DFT-PBE predicts that the magnesium aluminum vanadium oxide Mg₂AlVO₆ (Cc, monoclinic) has a mean distance from the Al site to its 4 nearest neighbours of 1.803 Å.

DFT-PBEsol gives CaC2-type LaC₂ (uniaxially strained by -0.8% along [001]) a density of states within about 0.2 eV of the Fermi level of 0.327 states/eV per atom, a mean Fermi velocity of 7.539 10⁵ m/s, an energy relative to the unstrained cell of 1.429 meV/atom and a uniaxial stress, positive in tension of -3.116 GPa.